Within r²SCAN, Tl2ScNb6Cl18 (space group R-3) is found to have a Bader volume averaged over Tl sites of 31.4 Å3, a Bader volume averaged over Sc sites of 10.0 Å3, a Bader volume averaged over Nb sites of 14.0 Å3 and a Bader volume averaged over Cl sites of 26.3 Å3. C20H8N2S4 (space group P2_1) was studied in r²SCAN + spin-orbit coupling, where its magnitude of the valence-band spin splitting equals 0.00 meV and its spin splitting of the conduction band equals 0.00 meV. C7H4BrN3O2 (space group P2_1/c) was studied in r²SCAN+rVV10, where its CBM effective mass equals 3.10 m_0. Within r²SCAN, CoNi5 (space group Amm2) is found to have a magnetic moment per atom of 0.91 μB per atom. Within r²SCAN, orthorhombic Zr7Ni10 (space group Cmce) is found to have a calculated band-gap energy of 0.00 eV. Within r²SCAN, Na2PdIn8 (space group P4/mmm) is found to have a formation energy per atom of -0.25 eV atom⁻¹. Y3Mg3RhAl2 (space group P-62m) was studied in r²SCAN, where its shortest Mg–Rh distance equals 2.78 Å, its shortest Mg–Al distance equals 2.89 Å and its shortest Y–Rh distance equals 2.97 Å. Within r²SCAN+U+rVV10, Cs3Cu2CdBr9 (space group P-3m1) is found to have a cell volume per atom of 29.4 Å3/atom. ZnSnO3 (space group Pnma) was studied in r²SCAN, where its ⟨q_Bader⟩(Zn) equals 1.34 e, its ⟨q_Bader⟩(Sn) equals 2.59 e and its ⟨q_Bader⟩(O) equals -1.31 e. Sr2Hf7O16 (space group R-3) was studied in r²SCAN, where its electron DOS mass mde equals 6.5 m_0, its electron effective density of states (Nc) at 300 K equals 4.1e+20 cm^-3, its energy difference between the first and second conduction bands equals 0.11 eV, its hole effective mass mh* equals 4.0 m_0, its hole DOS effective mass equals 4.2 m_0 and its effective density of states for holes at T = 300 K equals 2.2e+20 cm^-3. AcGeRuO6 (space group P-31c) was studied in r²SCAN shifted to the HSE06 gap, where its ordinary refractive index at 589 nm equals 2.34 and its index of refraction for c-polarized light (589 nm) equals 2.21. Within r²SCAN+rVV10, Td-NbIrTe4 is found to have an elastic constant C44 of 5.3 GPa, an elastic constant C55 of 21.0 GPa and an elastic constant C66 of 39.9 GPa. Within r²SCAN, ScRhIrGa (space group F-43m) is found to have a cell volume per atom of 14.9 Å3/atom. Within r²SCAN, RhGa5 (space group Cmcm) is found to have an ωp of 5.06 eV, a root-mean-square Fermi velocity of 6.89 ×10⁵ m/s, a ρ·λ of 14.0 ×10⁻¹⁶ Ω m², a minimum plasma frequency of 3.69 eV, a largest intraband plasma frequency of 5.91 eV and a resistivity–mean free path product along the best axis of 10.7 ×10⁻¹⁶ Ω m². Within r²SCAN, Y4InGa12 (space group Im-3m) is found to have a density of states at the Fermi level of 0.44 per eV per atom. Within r²SCAN+rVV10, C2H8Br2N2Zn (space group Ima2) is found to have an effective hole mass along the crystallographic c axis of 2.4 m_0 and an effective mass of holes in the b direction of 8.2 m_0.